Computed values

formula  symmetry  system  theory  remark  result  expt.
ordered ZrS₁.₅Te₀.₅  P3m1, trigonal  neutral zirconium vacancy defect (3-fold site), 24-site supercell  optB88-vdW  doubtful  electronic density of states near the Fermi level (within about 0.4 eV) 0.242 states/eV per atom  -
tetragonal BiOI  P4/nmm  sheet, 3 layers  r2SCAN+D3(BJ)  -  computed direct gap Eg,dir 2.236 eV  bulk BiOI (P4/nmm): smallest direct gap = 1.94 eV (298 K, optical absorption)